Within B3PW91, Zn₂CdS₂Se [Cmc2₁] is found to have a calculated band-gap energy of 2.8 eV.
As measured, Sb2S3 (Pnma) has a smallest direct gap of 1.72 eV (single crystal, optical absorption). Sb₂S₃ [Fdd2] was studied in HSE06 hybrid DFT, where its calculated smallest valence-to-conduction band gap at the same k-point equals 2.402 eV.
BaMgO₂ [P3₁21] was studied in DFT-LDA, where its ⟨ε_∞⟩ equals 3.668, its long-wavelength refractive index n_∞ averaged over polarisation directions equals 1.915 and its signed birefringence (n_ε − n_ω) equals 0.025.
Within r2SCAN+rVV10, Sn₂PtS₆ [P3̄m1] is found to have a mean atomic volume of 22 A^3/atom.
rhombohedral LaAlO3 [R-3c] (-1.5% biaxial strain in the (0001) plane) was studied in r2SCAN meta-GGA, where its strain-induced change in total energy equals 7.235 meV per atom and its direction-averaged in-plane stress σ_ip (positive for tension) equals -7.247 GPa.
Ba₂LiMgAu₄Zn₄ [C2/m] was studied in PET-OMat-S (machine-learned potential) (remark: without LO-TO splitting), where its highest phonon wavenumber at q = 0 (without LO–TO splitting) equals 249 cm^-1.
ScSbO₄ [Cmmm] (-1.6% strain applied along the [010] axis) was studied in DFT (PBEsol), where its mean atomic volume equals 12 A^3/atom.
BaMgIn₃ [I4̄m2] (ε_biax = +1% in the (001) plane) was studied in DFT (PBEsol), where its mean atomic volume equals 29 A^3/atom.
Within v2-sregTM, La10MgCd [I4/mmm] is found to have a calculated band-gap energy of 0.0 eV.
PdCd [Pmma] (on the lattice of PdAg) was studied in rSCAN, where its calculated band-gap energy equals 0.0 eV.
Within PET-OMAD-S (machine-learned potential), Ag₃VTe₄ [P4̄3m] is found to have a lowest Γ-point phonon frequency excluding acoustic modes (imaginary reported as negative) of 33.76 cm^-1.
ZrNH [F-43m] was studied in PBEsol+U, where its calculated smallest valence-to-conduction band gap at the same k-point equals 1.767 eV.
Gd₂YAg₂Al [I4mm] was studied in DFT (PBEsol), where its electronic density of states near the Fermi level (within about 0.4 eV) equals 1.234 states/eV per atom, its spin polarisation in the vicinity of the Fermi level equals -30.98 %, its Voigt–Reuss–Hill shear modulus equals 27.95 GPa, its Hill-averaged Young's modulus equals 73.74 GPa, its frequency of the highest optical mode at Γ in the computed cell equals 247.4 cm^-1 and its maximum site-projected spin moment equals 7.095 Bohr magnetons.
In the lab, unstrained Ta2O5 (phase not stated) shows an electronic permittivity of 4.84 (from refractive index squared) and a refractive index of 2.24 (single crystal, at 514.5 nm). Ta2O5 [Fdd2] (on the lattice of V2O5) was studied in r2SCAN meta-GGA, where its lowest Γ-point phonon frequency excluding acoustic modes (imaginary reported as negative) equals 71.29 cm^-1, its ⟨ε_∞⟩ equals 3.582 and its long-wavelength refractive index n_∞ averaged over polarisation directions equals 1.893.
TaWMo₄ [Cmmm] was studied in HSE12s, where its calculated band-gap energy equals 0.0 eV.
GaAl5SbAs5 [P3m1] was studied in SevenNet-l3i5 (machine-learned potential), where its bulk modulus B equals 59 GPa.